Calculations on the reaction Cu(hfac)(vtms)(g) + 1/2 chd(g) → Cu(s) + Hhfac(g) + vtms(g) + 1/2 C6H6(g) (Hhfac: hexafluoroacetylacetone (enol), chd: 1,3-cyclohexadiene, hfac: hexafluoroacetylacetonate, vtms: vinyltrimethylsilane, SiC5H12) with r²SCAN+rVV10//rev-vdW-DF2 (remark: this method missed its lab check, putting depositions too far uphill) yield a reaction energy (electronic) of -0.06 eV, a free energy of reaction, ΔGr, at 200 °C and a partial pressure of 1 bar for each gas of -0.94 eV, a free energy of reaction, ΔGr, at 300 °C and a partial pressure of 1 bar for each gas of -1.11 eV and a free energy of reaction, ΔGr, at 400 °C and a partial pressure of 1 bar for each gas of -1.28 eV.

With r²SCAN+rVV10//rev-vdW-DF2, we obtain for the reaction 2 WOF4(g) + 3/4 Si2H6(g) → W(s) + WO2F2(g) + 3/2 SiF4(g) + 9/4 H2(g) (remark: this method missed its lab check, putting depositions too far uphill) a reaction energy (electronic) of -4.77 eV, a free energy of reaction, ΔGr, at 200 °C and a partial pressure of 1 bar for each gas of -5.78 eV, a free energy of reaction, ΔGr, at 300 °C and a partial pressure of 1 bar for each gas of -5.97 eV and a free energy of reaction, ΔGr, at 400 °C and a partial pressure of 1 bar for each gas of -6.17 eV.